Mo3 N4 (Pbcn, orthorhombic) was studied in r2SCAN, where its volume per atom equals 10.7 Å³/atom.

Within r2SCAN, WB6 (P-1) is found to have a volume per atom of 8.4 Å³/atom.

Al4 La1 Rh1 Si2 (R$\bar{3}$m, rhombohedral) was studied in r2SCAN, where its volume per atom equals 19.8 Å³/atom.

Within r2SCAN, PdTiO4 (P21/c) (no spin) is found to have a volume per atom of 10.4 Å³/atom.